Computed values

crystal & case & functional & remark & shortest adsorbate–surface S–Ta distance [Å] \\
\hline
MeSH adsorbed on bare cubic TaN(100), distorted & coverage 0.65 × 10¹⁴ cm⁻², molecular state & vdW-DF2 & the thin slab distorts; the surface is metastable, as it has a lower form & 2.73 \\